Compound	System	Theory	Remark	Quadrupole coupling C_Q of ²H [MHz]	Field-gradient asymmetry η
a-InGaZnO4 (low density, 5.53 g/cc)	H atom (neighbours Ga at 1.62 Å (which has 3 O), Zn at 1.84 Å (4 O); nearest O at 2.70 and 2.71 Å) at an O vacancy holding one H (charge -1; as H on metal; the missing O was bonded to 1 In, 1 Ga and 1 Zn; nearest metals Ga at 1.8 Å, Zn at 1.9 Å, In at 2.6 Å, Ga at 2.8 Å and Ga at 3.4 Å)	r2SCAN	such values missed their lab check, which had only other elements; a learned potential made the glass; metals trap two of the electrons, and in HSE06 such forms are almost never as stable as charge +1	0.067	0.31